At the transition-state theory on optB88-vdW//r²SCAN+rVV10 level, the reaction O-H* + MoF6 → O-MoF5* + HF at a full inhibitor layer of (dimethylamino)trimethylsilane (bound by SiMe3(NMe2) + H* → SiC3H9* + C2H7N; 2.7 per nm²), less one molecule per cell, on non-crystalline Al<sub>2</sub>O<sub>3</sub> with 7.2 surface OH groups per square nanometer (10 Pa gas pressure, 1.11 nm² cell) (remark: not checked against measurements; one patch of a glass that a learned potential made; the slab has a lower form; with estimated vibrations) shows an activation energy of the reaction from the adsorbed state, from the local Arrhenius slope at 400 °C of 0.66 eV, a log10(k/s⁻¹) from the adsorbed state at 400 °C of 8.3, a log10 of the reverse rate constant in s⁻¹ at 400 °C of 4.1 and a log10 γ (γ = reaction probability per collision) at 400 °C of -2.6. According to transition-state theory on rev-vdW-DF2//r²SCAN+rVV10, the reaction [C5H9O2]* + Mo(CO)6 → [C5H9O2]Mo(CO)5* + CO at a full inhibitor layer of pivalic acid (bound by tBuCOOH + OH* → C5H9O2* + H2O; 2.8 per nm²), less one molecule per cell, on non-crystalline SiO<sub>2</sub> with 4.1 surface OH groups per square nanometer (10 Pa gas pressure, 1.45 nm² cell) (remark: not checked against measurements; an unconfirmed saddle; one patch of a glass that a learned potential made; the slab has a lower form; with estimated vibrations) has an activation energy of the reaction from the adsorbed state, from the local Arrhenius slope at 250 °C of 1.33 eV, a log10(k/s⁻¹) from the adsorbed state at 250 °C of -0.1, a log10 of the reverse rate constant in s⁻¹ at 250 °C of 9.2 and a log10 γ (γ = reaction probability per collision) at 250 °C of -12.1. According to transition-state theory on rev-vdW-DF2//r²SCAN+rVV10, the reaction Ru(tmm)(CO)3 → C7H5O3Ru* + H* (by C-H scission; Ru(tmm)(CO)3 = tricarbonyl(trimethylenemethane)ruthenium) at a full inhibitor layer of 3-hexyne (bound by hexyne → C6H9* + ½ H2; 3.3 per nm²), less one molecule per cell, on bare molybdenum(110) (10 Pa gas pressure, 1.54 nm² cell) (remark: not checked against measurements; an unconfirmed saddle; with estimated vibrations) has an activation energy of the reaction from the adsorbed state, from the local Arrhenius slope at 250 °C of 1.26 eV, a log10(k/s⁻¹) from the adsorbed state at 250 °C of 1.0, a log10 of the reverse rate constant in s⁻¹ at 250 °C of 1.5 and a log10 γ (γ = reaction probability per collision) at 250 °C of -4.6. According to transition-state theory on r²SCAN+rVV10, the reaction [C2H3O2]* + HfCl4 → Cl* + [C2H3O2]HfCl3* at a full inhibitor layer of acetic acid (bound by AcOH → C2H3O2* + ½ H2; 7.6 per nm²), less one molecule per cell, on bare ruthenium(0001) (10 Pa gas pressure, 1.57 nm² cell) (remark: not checked against measurements; a higher saddle may lie on the way; with estimated vibrations) has an activation energy of the reaction from the adsorbed state, from the local Arrhenius slope at 250 °C of 0.69 eV, a lg(A/s⁻¹) for the forward reaction of the adsorbed reactant, T = 250 °C of 13.1, a log10(k/s⁻¹) from the adsorbed state at 250 °C of 6.4, a log10 of the reverse rate constant in s⁻¹ at 250 °C of 1.2 and a log10 of the forward turnover frequency in s⁻¹ at 250 °C, neglecting the reverse reaction of 4.1. According to transition-state theory on rev-vdW-DF2//r²SCAN+rVV10, the reaction O-H* + Ru(tmm)(CO)3 → O-Ru(CO)3(tmm·H)* (Ru(tmm)(CO)3 = tricarbonyl(trimethylenemethane)ruthenium) at a full inhibitor layer of trimethoxy(propyl)silane (bound by Si(nPr)(OMe)3 + H* → SiC5H13O2* + CH4O; 1.8 per nm²), less one molecule per cell, on TiN(111) with θ(O) = 1 at the next N sites and θ(H) = 1/3 on top of the O (10 Pa gas pressure, 1.62 nm² cell) (remark: not checked against measurements; from a constrained structure, not a true saddle; with estimated vibrations) has an activation energy of the reaction from the adsorbed state, from the local Arrhenius slope at 250 °C of 0.42 eV, a log10(k/s⁻¹) from the adsorbed state at 250 °C of 9.3, a log10 of the reverse rate constant in s⁻¹ at 250 °C of 11.3 and a log10 of the forward turnover frequency in s⁻¹ at 250 °C, neglecting the reverse reaction of 1.4. At the transition-state theory on r²SCAN+rVV10 level, the reaction N-H* + MoCl5 → N-MoCl4* + HCl at a full inhibitor layer of benzoic acid (bound by PhCOOH + NH2* → C7H5O2* + NH3; 4.3 per nm²), less one molecule per cell, on amorphous Si3N4 with 4.3 NH2 and 4.3 NH per nm² (1.16 nm² cell, gas at 10 Pa) (remark: not checked against measurements; its edge-sharing tetrahedra may be unusually reactive; one patch of a glass that a learned potential made; the slab has a lower form; with estimated vibrations) shows an activation energy of the reaction from the adsorbed state, from the local Arrhenius slope at 400 °C of 1.96 eV, a lg(A/s⁻¹) for the forward reaction of the adsorbed reactant, T = 400 °C of 10.7, a log10(k/s⁻¹) from the adsorbed state at 400 °C of -4.0, a log10 of the reverse rate constant in s⁻¹ at 400 °C of 8.8 and a log10 γ (γ = reaction probability per collision) at 400 °C of -16.5. At the transition-state theory on HSE06-D3(BJ)//r²SCAN+rVV10 level, the reaction O-[C3H9Si]* + HfI4 → O-HfI3* + [C3H9Si]I at a full inhibitor layer of (dimethylamino)trimethylsilane (bound by SiMe3(NMe2) + H* → SiC3H9* + C2H7N; 2.5 per nm²) on non-crystalline HfO<sub>2</sub> with 6.7 surface OH groups per square nanometer (10 Pa gas pressure, 1.19 nm² cell) (remark: not checked against measurements; from a constrained structure, not a true saddle; one patch of a glass that a learned potential made; with estimated vibrations) shows an activation energy of the reaction from the adsorbed state, from the local Arrhenius slope at 250 °C of 0.99 eV, a log10(k/s⁻¹) from the adsorbed state at 250 °C of 3.6 and a log10 γ (γ = reaction probability per collision) at 250 °C of -0.3. At the transition-state theory on HSE06-D3(BJ)//r²SCAN+rVV10 level, the reaction Si-H* + BuSH → Si-SBu* + H2 (BuSH = butanethiol) on Si0.5Ge0.5(100)-(2×1), with one H on each dimer atom (1.22 nm² cell, gas at 10 Pa) (remark: r2SCAN+rVV10 missed its lab check on sticking probabilities; one random arrangement of the alloy) shows an activation energy of the reaction from the adsorbed state, from the local Arrhenius slope at 250 °C of 1.52 eV, a log10(k/s⁻¹) from the adsorbed state at 250 °C of -2.7, a log10 of the reverse rate constant in s⁻¹ at 250 °C of -9.5 and a log10 γ (γ = reaction probability per collision) at 250 °C of -15.6. According to transition-state theory on r²SCAN+rVV10, the reaction Hf(OtBu)4 → C16H35HfO4* + H* (by C-H scission; Hf(OtBu)4 = tetrakis(tert-butoxo)hafnium) at a full inhibitor layer of bis(dimethylamino)dimethylsilane (bound by SiMe2(NMe2)2 → SiC4H12N* + C2H6N*; 1.3 per nm²), less one molecule per cell, on bare W(110) (1.48 nm² cell, gas at 10 Pa) (remark: not checked against measurements; crowded by its periodic images; with estimated vibrations) has an activation energy of the reaction from the adsorbed state, from the local Arrhenius slope at 250 °C of 0.58 eV, a lg(A/s⁻¹) for the forward reaction of the adsorbed reactant, T = 250 °C of 13.1 and a log10(k/s⁻¹) from the adsorbed state at 250 °C of 7.5. According to transition-state theory on rev-vdW-DF2//r²SCAN+rVV10, the reaction BuSH → SBu* + H* (by S-H scission; BuSH = butanethiol) on bare iridium(111) (10 Pa gas pressure, 1.02 nm² cell) (remark: this method missed its lab check on sticking probabilities) has an activation energy of the reaction from the adsorbed state, from the local Arrhenius slope at 250 °C of 0.12 eV, a log10(k/s⁻¹) from the adsorbed state at 250 °C of 11.8, a log10 of the reverse rate constant in s⁻¹ at 250 °C of 4.2 and a log10 γ (γ = reaction probability per collision) at 250 °C of 0.0. According to transition-state theory on optB88-vdW//r²SCAN+rVV10, the reaction O-H* + HfCpCl3 → O-Hf(C5H5)Cl2* + HCl (HfCpCl3 = trichloro(cyclopentadienyl)hafnium) on non-crystalline TiO<sub>2</sub> with 4.1 surface OH groups per square nanometer (10 Pa gas pressure, 1.46 nm² cell) (remark: r2SCAN+rVV10 missed its lab check on sticking probabilities; one patch of a glass that a learned potential made; with estimated vibrations) has an activation energy of the reaction from the adsorbed state, from the local Arrhenius slope at 250 °C of 0.45 eV, a log10(k/s⁻¹) from the adsorbed state at 250 °C of 8.7, a log10 of the reverse rate constant in s⁻¹ at 250 °C of 10.9 and a log10 γ (γ = reaction probability per collision) at 250 °C of 0.0. At the transition-state theory on rev-vdW-DF2//r²SCAN+rVV10 level, the reaction O-H* + Ru(tmm)(CO)3 → O-Ru(CO)3(tmm·H)* (Ru(tmm)(CO)3 = tricarbonyl(trimethylenemethane)ruthenium) at a full inhibitor layer of aniline (bound by aniline + OH* → C6H6N* + H2O; 3.9 per nm²), less one molecule per cell, on non-crystalline Ta<sub>2</sub>O<sub>5</sub> with 4.7 surface OH groups per square nanometer (10 Pa gas pressure, 1.27 nm² cell) (remark: not checked against measurements; one patch of a glass that a learned potential made; the slab has a lower form; with estimated vibrations) shows an activation energy of the reaction from the adsorbed state, from the local Arrhenius slope at 250 °C of 1.10 eV, a log10(k/s⁻¹) from the adsorbed state at 250 °C of 1.7, a log10 of the reverse rate constant in s⁻¹ at 250 °C of 4.1 and a log10 of the forward turnover frequency in s⁻¹ at 250 °C, neglecting the reverse reaction of -8.0. At the transition-state theory on r²SCAN+rVV10 level, the reaction RuCp2 → C10H9Ru* + H* (by C-H scission; RuCp2 = bis(cyclopentadienyl)ruthenium) at a full inhibitor layer of ethanol (bound by EtOH → C2H5O* + ½ H2; 4.7 per nm²) on bare copper(111) (10 Pa gas pressure, 1.48 nm² cell) (remark: not checked against measurements; an unconfirmed saddle; the inhibitors move aside, over an unknown barrier; with estimated vibrations) shows an activation energy of the reaction from the adsorbed state, from the local Arrhenius slope at 250 °C of 1.50 eV, a lg(A/s⁻¹) for the forward reaction of the adsorbed reactant, T = 250 °C of 12.7, a log10(k/s⁻¹) from the adsorbed state at 250 °C of -1.8, a log10 of the reverse rate constant in s⁻¹ at 250 °C of 6.3 and a log10 γ (γ = reaction probability per collision) at 250 °C of -13.9. According to transition-state theory on optB88-vdW//r²SCAN+rVV10, the reaction [C4H9S]* + MoO2Cl2 → Cl* + [C4H9S]MoO2Cl at a full inhibitor layer of butanethiol (bound by BuSH → C4H9S* + ½ H2; 6.1 per nm²) on bare Co(0001) (1.47 nm² cell, gas at 10 Pa) (remark: not checked against measurements; from a constrained structure, not a true saddle; the top may be a constrained point on the way into the layer; with estimated vibrations) has an activation energy of the reaction from the adsorbed state, from the local Arrhenius slope at 400 °C of 2.75 eV, a log10(k/s⁻¹) from the adsorbed state at 400 °C of -8.5, a log10 of the reverse rate constant in s⁻¹ at 400 °C of 3.7 and a log10 γ (γ = reaction probability per collision) at 400 °C of -21.7. According to transition-state theory on ωB97M-V//r²SCAN+rVV10, the reaction Ge-H* + Ge2H6 → Ge-GeH2(GeH3)* + H2 on dimerized Ge(100)-(2×1) surface saturated with one H atom per dimer atom (10 Pa gas pressure, 1.28 nm² cell) (remark: r2SCAN+rVV10 missed its lab check on sticking probabilities; a lower path may exist) has an activation energy of the reaction from the adsorbed state, from the local Arrhenius slope at 250 °C of 2.18 eV, a log10(k/s⁻¹) from the adsorbed state at 250 °C of -8.7, a log10 of the reverse rate constant in s⁻¹ at 250 °C of -13.6 and a log10 γ (γ = reaction probability per collision) at 250 °C of -20.6. According to transition-state theory on rev-vdW-DF2//r²SCAN+rVV10, the reaction O-H* + Hf(NMe2)4 → O-Hf(NMe2)3* + HNMe2 (Hf(NMe2)4 = tetrakis(dimethylamido)hafnium) at a full inhibitor layer of acetic acid (bound by AcOH + OH* → C2H3O2* + H2O; 3.4 per nm²), less one molecule per cell, on OH-terminated a-WO<sub>3</sub> (4.1 OH/nm²) as a model for tungsten native oxide (10 Pa gas pressure, 1.46 nm² cell) (remark: not checked against measurements; from a constrained structure, not a true saddle; may be too low, as electrons probably enter the slab's coarsely sampled conduction band; one patch of a glass that a learned potential made; the constraint may raise the top; with estimated vibrations) has an activation energy of the reaction from the adsorbed state, from the local Arrhenius slope at 250 °C of 0.77 eV, a log10(k/s⁻¹) from the adsorbed state at 250 °C of 5.8, a log10 of the reverse rate constant in s⁻¹ at 250 °C of 3.6 and a log10 γ (γ = reaction probability per collision) at 250 °C of -5.3. According to transition-state theory on r²SCAN+rVV10, the reaction [C6H6N]* + MoCl5 → Cl* + [C6H6N]MoCl4 at a full inhibitor layer of aniline (bound by aniline → C6H6N* + H*; 4.5 per nm²) on bare C54-TiSi<sub>2</sub>(001) slab (10 Pa gas pressure, 1.57 nm² cell) (remark: not checked against measurements; from a constrained structure, not a true saddle; the adsorbed precursor is ionized, so this holds only at about one per cell; the slab has a lower form; with estimated vibrations) has an activation energy of the reaction from the adsorbed state, from the local Arrhenius slope at 400 °C of 1.72 eV, a lg(A/s⁻¹) for the forward reaction of the adsorbed reactant, T = 400 °C of 12.6 and a log10(k/s⁻¹) from the adsorbed state at 400 °C of -0.2. According to transition-state theory on ωB97M-V//r²SCAN+rVV10, the reaction aniline → NHPh* + H* (by N-H scission, opening one of the surface's Si-Si bonds) on Si(100)-(2×1), with one NH2 and one H on each dimer, and every NH2 on the same side of the row (1.18 nm² cell, gas at 10 Pa) (remark: r2SCAN+rVV10 missed its lab check on sticking probabilities; the saddle covers only part of the step) has an activation energy of the reaction from the adsorbed state, from the local Arrhenius slope at 250 °C of 1.19 eV, a log10(k/s⁻¹) from the adsorbed state at 250 °C of -0.3, a log10 of the reverse rate constant in s⁻¹ at 250 °C of -2.2 and a log10 of the forward turnover frequency in s⁻¹ at 250 °C, neglecting the reverse reaction of -7.3.